First-principles data

crystal	method	remark	energy of substitutional O relative to the lowest-energy O configuration there [eV]	energy of the O interstitial relative to the lowest-energy O configuration there [eV]
O diffusion along the Σ7 (0001) twist grain boundary in hcp Ru	RPBE	the same calculation in r2SCAN missed its lab check	0.48	0.00
O diffusion along the Σ19 (116)[1-10] symmetric tilt grain boundary in bcc W	GGA-PBEsol	the same calculation in r2SCAN missed its lab check	0.95	0.00